Computed values

| Crystal | Space group | System | Functional | Remark | Result |
|---|---|---|---|---|---|
| reaction MoOCl4(g) + 5 SiH3N(CH3)2(g) → MoSi2(s) + 5 CH3NCH2(g) + 2 SiCl2(g) + SiO(g) + 10 H2(g) | - | - | rev-vdW-DF2 | this method missed its lab check, putting depositions too far uphill | electronic reaction energy 7.32 eV; reaction free energy with each gas at 1 bar (200 °C) -1.32 eV; reaction free energy with each gas at 1 bar (300 °C) -2.84 eV; reaction free energy with each gas at 1 bar (400 °C) -4.38 eV |
| surface reaction CHOH_ads → CH_ads + OH_ads at the Si/Ti-terminated (0001) surface of Ti5Si3 | - | - | r2SCAN+rVV10//rev-vdW-DF2 | not checked against measurements; run without spin, with rev-vdW-DF2's change with spin added; the program warned about an electronic state | reaction energy (each species adsorbed separately) -2.54 eV |
| freestanding (0001)-oriented film of wurtzite ZnO (P63mc, 2 cation layers thick) | - | bare, faces named by its polarization as cut | r2SCAN+rVV10 | this method missed its lab check; the film left that phase as it relaxed, and what it became depends on the search | change from the bulk in the spacing between cation layers 1 and 2 (counted from the polarization's positive face) -10.9 % |
| CSi | F-43m | Si_C at the ISF on the (111) plane, 0 charge state, referenced to the corresponding site in the bulk | PBEsol on rescaled r2SCAN geometries (VASP) | not checked against measurements | site energy (0.3 Å from the fault's middle towards the anion face, in hexagonal stacking) -0.023 eV; site energy (2.2 Å from the fault's middle towards the cation face, in hexagonal stacking) -0.001 eV; site energy (2.8 Å from the fault's middle towards the anion face, in cubic stacking) -0.025 eV |
| free-standing slab model of the (110) surface of polar orthorhombic Pmn2_1 HfO2 containing 4 cation layers | - | Miller indices referred to a 3.4 × 5.1 × 3.8 Å cell, clean surface | r2SCAN+rVV10 | not checked against measurements | surface energy (mean of both faces) 1.66 J/m²; energy relative to the bulk monoclinic (P21/c) phase 713.5 meV per cation; energy of the crystal that it was cut from relative to the bulk monoclinic (P21/c) phase 109.9 meV per cation; magnitude of the difference between its faces' vacuum levels 0.00 eV |
| single gas-phase pair of neutral Na and Ag atoms | - | lowest-lying state found, measured from the free-atom dissociation limit | scalar-relativistic MP2 | not checked against measurements | interaction energy (1.1 Å apart) 57.97 eV; interaction energy (1.2 Å apart) 36.96 eV; interaction energy (1.3 Å apart) 23.13 eV; interaction energy (1.4 Å apart) 14.59 eV; interaction energy (1.5 Å apart) 9.127 eV; interaction energy (1.6 Å apart) 5.571 eV |
| bimolecular surface reaction of RuCl4 and Si(CH3)3 adsorbates to RuCl3 and SiCl(CH3)3 adsorbates on the (0001) face of ruthenium | - | - | harmonic transition-state theory on rev-vdW-DF2 | this method missed its lab check on barriers; close to its periodic image, so may depend on the cell's size; the barrier may be too low, as DFT didn't follow the whole path; only an estimate, as no saddle converged | log10 of the forward rate constant in s⁻¹ (200 °C, per site at unit coverages) -10.5; log10 of the forward rate constant in s⁻¹ (300 °C, per site at unit coverages) -5.8; log10 of the forward rate constant in s⁻¹ (400 °C, per site at unit coverages) -2.5; log10 of the backward rate constant in s⁻¹ (300 °C, per site at unit coverages) 2.1 |
| single gas-phase pair of neutral B and Ga atoms | - | lowest-lying state found, measured from the free-atom dissociation limit | scalar-relativistic Hartree-Fock | not checked against measurements | interaction energy (0.35 Å apart) 887.0 eV; interaction energy (0.4 Å apart) 644.7 eV; interaction energy (0.45 Å apart) 473.6 eV; interaction energy (0.5 Å apart) 347.4 eV; interaction energy (0.6 Å apart) 190.1 eV; interaction energy (0.7 Å apart) 111.0 eV |
| 1,2,4-triazole adsorbed on amorphous SiO2 with 2.1 OSiMe3 and 2.1 OH per nm² | - | associative (non-dissociative) adsorption at 0.69 nm⁻² | HSE06-D3//r2SCAN+rVV10 | not checked against measurements; distant slab atoms move, so it may depend on the cell's size; one small patch, and a learned potential made the glass; the surface is metastable, as it has a lower form | adsorption energy (negative if bound) -0.82 eV |
| MoF2 adsorbed on the Mo(110) surface precovered with 6.2 × 10^14 I atoms/cm² | - | 1.12 nm² surface supercell | RPBE//rev-vdW-DF2 | the same calculation in rev-vdW-DF2 missed its lab check on clean surfaces | formation energy (against Mo(s), HF(g) and H2(g)) 0.06 eV; change in adsorption energy from the clean surface (positive if weaker) 1.48 eV |
| diamond-cubic Ge | Fd-3m | Mo on Ge's site, net spin 2 μB at charge 0 and 1 μB at charge -1 | DD-r2SCAN | the spin is unsure; one charge would lose its carrier to a band | transition level above valence band (0/-1) 0.71 eV; transition level below conduction band (0/-1) 0.00 eV |
| Ge-Ge bond cleavage by HF in the germanium cluster model Ge(GeH3)F2-GeH3 in water | - | 3 more waters included explicitly, 1 mol dm⁻³ etchant, proceeds directly with no adduct | B3LYP-D4/C-PCM | this method missed its lab check; ωB97M-V's barriers for Ge and SiGe are far above those from measured etch rates | Gibbs energy rise at 25 °C (between the two points that set ωB97M-V's barrier) 163.1 kJ/mol |